Simulation summary

Mo2Co3Si Laves phase by PBEsol => formation energy per atom -0.4 eV per atom
intermetallic ThMn2Co3 (space group #191), (11-22) surface by r2SCAN => electron work function 3.8 eV
Ag2BeGeO4 (space group #82) by strained cells' levels (r2SCAN, without spin-orbit coupling) => deformation potential constant E_1 for electrons 3.2 eV
tantalum copper silicide (TaCuSi) (space group #62) by r2SCAN => crystal density 10.96 g cm⁻³, decomposition energy ΔE_d (compound minus competing phases) 15 meV/atom, cohesive energy (E_coh) 5.93 eV per atom, total DOS at the Fermi energy 0.09 per eV per atom
ordered Mg0.25Zn0.75Te (space group #121) by G0W0 from r2SCAN => electron lifetime τ(E_c + 15 eV) from G_0W_0 0.55 fs
cesium thallium molybdenum fluoride (Cs2TlMoF6) (space group #225), (3 3 1) surface by r2SCAN+U => surface energy γ 0.3 J/m²
GaSiTe (space group R-3m) by HSE06 with spin-orbit coupling where it matters, averaged at 300 K, over all directions => HSE06 mean hole effective mass m_h* 0.28 m_0
CoPt3O6 (space group Cmmm), temperature: 300, mass of: O, mass: 64.0 by Boltzmann equation in r2SCAN, with O's mass set to 64 (remark: without scattering by spins) => phonon thermal conductivity along the b axis at room temperature from r²SCAN Boltzmann transport calculations with the mass of one atomic species modified 12.22 W m-1 K-1, c-axis lattice thermal conductivity at room temperature from the Boltzmann transport equation in r2SCAN with the atomic mass of one element altered 22.27 W m-1 K-1
Mg2CdO3 (space group I4/mmm) by r2SCAN+rVV10 => K_0 160 GPa
intermetallic Li2PdAl (space group #216) by r2SCAN => total magnetic moment per atom 0.0 Bohr magnetons per atom
Ca6GeO8 (space group #225) by r2SCAN => r2SCAN-BTE κ_l ∥ a at room temperature 8.71 W m-1 K-1, BTE-calculated b-direction phonon thermal conductivity κ_ph at room temperature in r2SCAN 8.71 W m-1 K-1, c-axis κ_lat at room temperature from first-principles Boltzmann transport (r²SCAN) 8.71 W m-1 K-1, phonon mean free path at 50% cumulative lattice thermal conductivity at room temperature (BTE, r2SCAN) 50.2 nm, direction-averaged phonon thermal conductivity of the isotopically pure crystal at room temperature from the Boltzmann transport equation with r2SCAN 8.83 W m-1 K-1, proportion of heat-carrying phonon scattering due to four-phonon interactions in an r2SCAN BTE calculation at room temperature 3.4 %
Cd(SH)Br (space group #186) by r2SCAN+rVV10 => crystal density 4.34 g cm⁻³, decomposition energy ΔE_d (compound minus competing phases) 13 meV/atom, cohesive energy (E_coh) 2.70 eV per atom